{"formula": "Cu2CdSiSeS3", "sg": "Cm", "xc": "r²SCAN+rVV10", "volume per atom [A^3/atom]": 19.6}
{"formula": "ε-In₂S₃ (01-12) surface", "case": "against: CdTe", "xc": "HSE06, as a correction to r²SCAN+rVV10", "IP_HSE06 [eV]": 6.75, "electron affinity χ calculated with HSE06 [eV]": 5.26}
{"formula": "triclinic ordered Ba₁.₈₇₅Sr₀.₁₂₅SnTe₃", "sg": "P1, triclinic", "xc": "HSEsol", "ρ_calc [g cm⁻³]": 5.45, "decomposition energy (negative if stable) [meV/atom]": 49}
{"formula": "monoclinic calcium aluminum oxide CaAl₂O₄", "sg": "P2₁/m, monoclinic", "xc": "HSE", "calculated band gap [eV]": 6.91}